DFT results

According to LAK on r2SCAN geometries, an O atom (bonded to 2 In and 2 Zn at 1.97 to 2.35 Å) in amorphous InGaZnO4 quenched at 270 K/ps (defect-free quenched configuration #4) (remark: such values missed their lab check; a learned potential made the glass) has a nuclear quadrupole coupling constant C_Q of ¹⁷O of 2.66 MHz. According to RPA+rSE@PBEsol//r2SCAN+rVV10, MeNH2 adsorbed on α-quartz SiO2(0001) with 9.7 geminal silanols per nm² (molecular adsorption, coverage 0.70 nm⁻²) (remark: the same calculation in CCSD(T)-corrected RPA+rSE missed its lab check) has an E_ads (negative for stable adsorption) of -0.66 eV.